First-principles data

Au5Ge (#12)
functional: PBEsol
mean distance from the Au site to its first shell of neighbours: 2.952 Å